Computed values

one scandium atom replacing a host atom 1.9 Å beneath the (0001) face of ferromagnetic cobalt | rev-vdW-DF2 | height of Sc above the clean surface's top atoms -1.86 Å | displacement of Sc from the lattice site 0.08 Å | distance from Sc to the nearest Co 2.53 Å | Bader charge of Sc 1.27 e | change in the slab's magnetic moment -3.7 μB | largest displacement of a host atom 0.21 Å
Sc in place of one Co atom 4.1 Å below the Al/Co-terminated CoAl(110) surface | rev-vdW-DF2 | height of Sc above the clean surface's top atoms -4.02 Å | displacement of Sc from the lattice site 0.12 Å | distance from Sc to the nearest Al 2.59 Å | distance from Sc to the nearest Co 2.73 Å | Bader charge of Sc 1.07 e | largest displacement of a host atom 0.27 Å
Sc in place of one Al atom in the top plane of the Al-terminated γ-TiAl(110) surface, indices of the four-atom cell | rev-vdW-DF2 | height of Sc above the clean surface's top atoms 0.40 Å | displacement of Sc from the lattice site 0.40 Å | distance from Sc to the nearest Al 2.91 Å | distance from Sc to the nearest Ti 3.01 Å | Bader charge of Sc 1.02 e | largest displacement of a host atom 0.08 Å
Sc in place of one Si atom in the top plane of the Si-terminated NbSi2(10-12) surface | rev-vdW-DF2 | height of Sc above the clean surface's top atoms 0.47 Å | displacement of Sc from the lattice site 0.61 Å | distance from Sc to the nearest Si 2.68 Å | distance from Sc to the nearest Nb 2.84 Å | Bader charge of Sc 1.02 e | largest displacement of a host atom 0.13 Å
Sc in place of one Si atom in the top plane of the Si-terminated tetragonal MoSi2(112) surface | rev-vdW-DF2 | height of Sc above the clean surface's top atoms 0.36 Å | displacement of Sc from the lattice site 0.42 Å | distance from Sc to the nearest Mo 2.67 Å | distance from Sc to the nearest Si 2.76 Å | Bader charge of Sc 1.29 e | largest displacement of a host atom 0.18 Å